Computed values

Mg4Au3Ge (P4/mmm, No. 123), neutral Vac_Au (next to 6 Au and 8 Mg), 32 atoms/cell by TM (remark: doubtful) → average DOS within approximately ±0.4 eV of the Fermi level 0.275 states/eV per atom
V3CrMn (C2/c, No. 15), Cd_Mn, on 1 of 6 sublattice sites by DFT-HSE06 → average DOS within approximately ±0.4 eV of the Fermi level 0.423 states/eV per atom
Ge14Sb2Se19 (P1), close pair by HISS → average DOS within approximately ±0.4 eV of the Fermi level 0.253 states/eV per atom
SnAu2InBi (P3m1) by DFT-r2SCAN → average DOS within approximately ±0.4 eV of the Fermi level 0.385 states/eV per atom
Mg6ZnAl (P-6m2) by HSE03 → average DOS within approximately ±0.4 eV of the Fermi level 0.338 states/eV per atom
TiRu2Ni2Al3 (Amm2, No. 38), Co_Ru, x_Co = 25% by DFT-r2SCAN → average DOS within approximately ±0.4 eV of the Fermi level 0.466 states/eV per atom
SrNiGa3 (I4mm, No. 107), Si_Ga (6-fold site), x_Si = 6.67% by DFT-HSE06 → average DOS within approximately ±0.4 eV of the Fermi level 0.380 states/eV per atom
Sr4In2N (I4_1/amd, No. 141), P_N, on 1 of 4 sublattice sites by r2SCAN+D3(BJ)-ATM → average DOS within approximately ±0.4 eV of the Fermi level 0.465 states/eV per atom
HfCo2Ga (Fm-3m, No. 225), neutral Co_Hf, 32 atoms/cell by r2SCAN+rVV10 → average DOS within approximately ±0.4 eV of the Fermi level 0.417 states/eV per atom, DOS spin polarization near E_F 37.70 %, total spin magnetic moment of the cell 13.05 μ_B, maximum spin magnetic moment on a single atom 2.200 μ_B
Zr7TiN8 (P4/mmm), neutral H interstitial, 32-atom cell by DFT-PBEsol → average DOS within approximately ±0.4 eV of the Fermi level 0.326 states/eV per atom
Sr3Pt7Au2 (C2/m, No. 12), In_Au, on 1 of 6 sublattice sites by r2SCAN+SOC → average DOS within approximately ±0.4 eV of the Fermi level 0.504 states/eV per atom
YRu2Ge2 (I4/mmm, No. 139), Si_Ge, on 1 of 10 sublattice sites by DFT-PBEsol → average DOS within approximately ±0.4 eV of the Fermi level 0.550 states/eV per atom